DFT results

a shorted capacitor of polar (Pca21) ZrO2 (001) between Ti-ended TiN(111) electrodes, 8 cation planes thick, rock-salt TiN strained to fit the film, abrupt single-domain model, polarization counted from cubic fluorite, with 1/2 O added for each outermost cation at its top interface
functional: r²SCAN+rVV10
remark: not checked against measurements; a band edge is near the Fermi level in r2SCAN+rVV10, so carriers may spill into the film; electrons in the film probably pin an interface's barrier; such voltages were far off in lab checks, mostly with the wrong sign
(φn^top − φn^bottom)/e at zero displacement field: -0.11 V

short-circuited W(110)/Hf0.5Zr0.5O2(001)/W(110) capacitor with a polar Pca2_1 film, single-domain ordered alloy 8 cation planes thick, atomically sharp interfaces, body-centered cubic tungsten strained to the film, polarization measured from cubic fluorite, top contact with 1/2 additional nitrogen atoms per outermost cation
functional: r²SCAN+rVV10
remark: not checked against measurements; such voltages were far off in lab checks, mostly with the wrong sign
(φn^top − φn^bottom)/e at zero displacement field: 0.04 V

shorted metal-ferroelectric-metal structure of Pca2_1 Hf0.5Zr0.5O2(001) with Ti-terminated TiN(111) as top and bottom electrodes, 8 cation planes thick, ordered alloy, rock-salt TiN strained to fit the film, abrupt single-domain model, polarization counted from cubic fluorite, with Y in place of all the outermost cations and 1/2 O removed for each outermost cation at its top interface
functional: RPBE on r²SCAN+rVV10 geometries
remark: not checked against measurements; such voltages were far off in lab checks, mostly with the wrong sign
(φn^top − φn^bottom)/e at zero displacement field: 0.69 V

a shorted capacitor of polar (Pca21) Hf0.5Zr0.5O2 (001) on Ti-ended TiN(111) and under Pd(111), 8 cation planes thick, ordered alloy, rock-salt TiN and fcc Pd strained to fit the film, abrupt single-domain model, polarization counted from cubic fluorite
functional: PBEsol on r²SCAN+rVV10 geometries
remark: not checked against measurements; the top electrode is strained by up to 5.4%; such voltages were far off in lab checks, mostly with the wrong sign
(φn^top − φn^bottom)/e at zero displacement field: 1.69 V